Computed values

According to DFT-r2SCAN, Ti segregated at the Σ5 (210)[001] symmetric tilt grain boundary in fcc Al (A = 0.89 nm² per solute) (remark: not checked against measurements; may depend on the cell's size) has a free-surface segregation energy from a substitutional site in bulk Al (negative if bound) (solute at its most stable site on either fracture surface) of 0.05 eV.